Computed values

| Compound | Symmetry | Method | Result |
|---|---|---|---|
| thortveitite-type In<sub>2</sub>Si<sub>2</sub>O<sub>7</sub> | - | HSE06 hybrid DFT | calculated smallest direct gap 4.84 eV |
| (010) SbNS<sub>2</sub>F<sub>6</sub> surface | C2/m | r2SCAN+rVV10 | surface energy 0.18 J/m^2 |
| BaY<sub>2</sub>(TeO<sub>3</sub>)<sub>4</sub> | P-1 | r2SCANh | enthalpy of formation -2.11 eV atom⁻¹ |
| Nd3GaO6 | Cmc21 | HSE06+D3 | enthalpy of formation -3.22 eV atom⁻¹ |